Simulation summary

We ran optPBE-vdW on Si5C (P3m1) (+1.6% biaxial strain in the (0001) plane) and found that its N(E) within ~0.2 eV of E_F is 0.051 states/eV per atom, its energy relative to the unstrained structure is 5.658 meV per atom and its half-trace of the in-plane stress tensor (compression negative) is 3.240 GPa.
When L12 Pt3Ag (Pm-3m) is calculated with HISS, the N(E) within ~0.2 eV of E_F is 0.633 states/eV per atom.
When orthorhombic PtCu (Pmma) is calculated with mBEEF, the N(E) within ~0.2 eV of E_F is 0.885 states/eV per atom and the Fermi-surface average of v_F is 3.315 10⁵ m/s.
We ran HISS on orthorhombic YRhIn2 (Cmcm) (remark: doubtful) and found that its N(E) within ~0.2 eV of E_F is 0.419 states/eV per atom.
We ran hybrid DFT (HSE06) on Ga2AlN2As (P3m1) and found that its N(E) within ~0.2 eV of E_F is 0.094 states/eV per atom.
When tetragonal CsCo2P2 (I4/mmm) (+1.6% [001] uniaxial strain, lateral dimensions fixed) is calculated with DFT (PBEsol), the N(E) within ~0.2 eV of E_F is 0.433 states/eV per atom, the energy relative to the unstrained structure is 1.267 meV per atom and the uniaxial stress (tension positive) is 1.334 GPa.
When cubic Mg3ZnN (Pm-3m) is calculated with DFT (LDA), the N(E) within ~0.2 eV of E_F is 0.330 states/eV per atom.
When orthorhombic PdTe5 (Cmmm) (1.5 GPa) is calculated with r²SCAN+rVV10 (remark: doubtful), the N(E) within ~0.2 eV of E_F is 0.344 states/eV per atom.
When CaTi2Ir2 (I4/mmm) (at 2.5 GPa) is calculated with optB88-vdW, the N(E) within ~0.2 eV of E_F is 0.831 states/eV per atom.
We ran DFT (LDA) on tetragonal NbW3 (P4/mmm) and found that its N(E) within ~0.2 eV of E_F is 0.391 states/eV per atom, its Fermi-surface average of v_F is 8.074 10⁵ m/s, its shear modulus (VRH average) is 133.7 GPa, its VRH Young's modulus is 349.1 GPa, its energy relative to the Fm-3m phase is 9.62 meV per atom and its Poisson's ratio (Voigt–Reuss–Hill average) is 0.306.
When Ir4Ni (R-3m) (-3% biaxial strain in the (0001) plane) is calculated with rev-vdW-DF2, the N(E) within ~0.2 eV of E_F is 1.168 states/eV per atom.
We ran hybrid DFT (HSE06) on antifluorite Rh2As and found that its N(E) within ~0.2 eV of E_F is 0.278 states/eV per atom and its Fermi-surface average of v_F is 9.988 10⁵ m/s.
When rhombohedral TiZr4 (R-3m) is calculated with r²SCAN+SOC, the N(E) within ~0.2 eV of E_F is 1.891 states/eV per atom.
When tetragonal BaMg2Cu2 (I4/mmm) (ε_[001] = +0.75%, uniaxial) is calculated with hybrid DFT (HSE06), the N(E) within ~0.2 eV of E_F is 0.461 states/eV per atom, the energy relative to the unstrained structure is 0.061 meV per atom and the uniaxial stress (tension positive) is 0.211 GPa.
We ran MS2 on cubic VIr3 (Pm-3m) (6 GPa) and found that its N(E) within ~0.2 eV of E_F is 0.462 states/eV per atom and its Fermi-surface average of v_F is 5.346 10⁵ m/s.
When orthorhombic Nb2PtAl3 (Cmmm) is calculated with r²SCAN+rVV10, the N(E) within ~0.2 eV of E_F is 0.322 states/eV per atom.
We ran TPSS on trigonal ZrMoSe3Te (P3m1) ((0001) in-plane biaxial strain of +0.5%) and found that its N(E) within ~0.2 eV of E_F is 0.393 states/eV per atom.
When tetragonal Ca2Au (I4/mmm) is calculated with optB88-vdW (remark: doubtful), the N(E) within ~0.2 eV of E_F is 0.726 states/eV per atom and the Fermi-surface average of v_F is 5.074 10⁵ m/s.
When orthorhombic ZrAuCu2 (Pmm2) is calculated with rMGGAC, the N(E) within ~0.2 eV of E_F is 0.509 states/eV per atom and the Fermi-surface average of v_F is 5.076 10⁵ m/s.
We ran hybrid DFT (HSE06) on tetragonal BaAg2PtAu (I4mm) (fixed BaMg2PtAu cell) and found that its N(E) within ~0.2 eV of E_F is 0.288 states/eV per atom.
We ran TPSS on hexagonal SrIn5 (P6/mmm) ([11-20], [0001] shear strain component = +3.38%) and found that its N(E) within ~0.2 eV of E_F is 0.492 states/eV per atom.
We ran r²SCAN+D3(BJ) on trigonal WTa2S5Te (P3m1) and found that its N(E) within ~0.2 eV of E_F is 0.686 states/eV per atom.
When HfRhPdZn (I-4m2) is calculated with mBEEF, the N(E) within ~0.2 eV of E_F is 0.288 states/eV per atom and the Fermi-surface average of v_F is 6.951 10⁵ m/s.
When hexagonal Al (P-62m) is calculated with DFT (PBEsol) (remark: doubtful: the k-mesh, or the interpolation on it, may be too coarse), the N(E) within ~0.2 eV of E_F is 0.405 states/eV per atom.
We ran DFT (PBEsol) on Mn3Co4Ge (I4/mmm) (+1.6% biaxial strain in the (100) plane) and found that its N(E) within ~0.2 eV of E_F is 0.594 states/eV per atom, its DOS spin polarization near E_F is 97.89 %, its largest atomic spin magnetic moment is 2.923 Bohr magnetons, its energy relative to the unstrained structure is 7.414 meV per atom and its half-trace of the in-plane stress tensor (compression negative) is 6.370 GPa.
We ran hybrid DFT (HSE06) on hexagonal Mg3RuNi2In3 (P-62m) and found that its N(E) within ~0.2 eV of E_F is 0.364 states/eV per atom.
We ran HISS+SOC on tetragonal HfTaIn4 (P4/mmm) ((001) in-plane biaxial strain of +1%) and found that its N(E) within ~0.2 eV of E_F is 0.397 states/eV per atom, its energy relative to the unstrained structure is 3.020 meV per atom and its half-trace of the in-plane stress tensor (compression negative) is 1.865 GPa.
We ran hybrid DFT (HSE06) on cubic Ba2SrMg (F-43m) (remark: doubtful) and found that its N(E) within ~0.2 eV of E_F is 0.827 states/eV per atom and its Fermi-surface average of v_F is 2.952 10⁵ m/s.
When tetragonal Pb2C (I-4m2) is calculated with LAK (remark: doubtful), the N(E) within ~0.2 eV of E_F is 0.432 states/eV per atom.
When tetragonal MgRh2NiC (P4/mmm) ((110) in-plane biaxial strain of -0.8%) is calculated with LAK, the N(E) within ~0.2 eV of E_F is 0.247 states/eV per atom.
We ran DFT (PBEsol) on NaCl-type GaTe ((001) in-plane biaxial strain of +2.25%) and found that its N(E) within ~0.2 eV of E_F is 0.423 states/eV per atom, its Fermi-surface average of v_F is 10.66 10⁵ m/s, its energy relative to the unstrained structure is 7.513 meV per atom and its half-trace of the in-plane stress tensor (compression negative) is 2.300 GPa.
We ran vdW-DF-C09 on rhombohedral Hf2V3Co (R-3m) and found that its N(E) within ~0.2 eV of E_F is 0.798 states/eV per atom.